r2SCAN+rVV10 shifted to the HSE06 gap run on Na2CeSc2Se6 (space group C2/m) finished: refractive index at 589 nm (perpendicular to the ab plane) = 2.52, refractive index at 589 nm (along b) = 3.08, refractive index at 589 nm (along a) = 3.09
r2SCAN+rVV10 run on LaSe2S (space group Cmcm) finished: permittivity at 633 nm (ε1) = -5.7, permittivity at 633 nm (ε2) = 1.7
r2SCAN run on UIr2Si2 (space group P4/nmm, no. 129) finished: density = 13.4 g/cm³
r2SCAN run on zirconium thallium carbide MAX phase finished: reflectance (450 nm) = 47 %, reflectance (550 nm) = 52 %, reflectance (633 nm) = 52 %, reflectance (650 nm) = 52 %